With DFT-PBE, we obtain for Al2 Cu1 Ni1 (Fm-3m, no. 225) a formation energy from the elements of -0.44 eV per atom.
Calculations on Ba1 O6 Sn1 Sr1 Ti1 (Pmmm, no. 47) (P = 2.5 GPa) with rigid-ion Morse (force field) yield a min. optical phonon freq. at Γ (imag. as negative) of 106.4 cm⁻¹.
Calculations on InLiO (P4/mmm) with DFT-r2SCAN yield a volume per atom of 13.3 Å^3/atom.
Calculations on Nb1 O4 V1 (Cmmm, no. 65) ([001] axis strained uniaxially by +2.25%) with DFT-r2SCAN yield a maximum distance from Nb to its first-shell neighbors of 2.014 Å and a mean transverse strain ε_trans of -0.054 %.
Calculations on ordered Si0.25Ge0.75 (C2/m, no. 12) with PET-OMat-S (machine-learned potential) yield a formation energy from the elements of 0.01 eV per atom.
With TPSS, we obtain for Co1 Si1 (F-43m, no. 216) an average DOS within approximately ±0.2 eV of the Fermi level of 0.476 states/eV per atom.
Calculations on ordered MgSn0.5Si0.5O3 (R3, no. 146) ([0001] axis strained uniaxially by +1.5%) with DFT-PBEsol yield a volume per atom of 10.1 Å^3/atom.
Calculations on Re1 Te2 (P6_3/mmc, no. 194) with SCAN (remark: doubtful: it includes the strain energy of another functional's geometry) yield a structural energy difference relative to the R3m form of 2.01 meV per atom.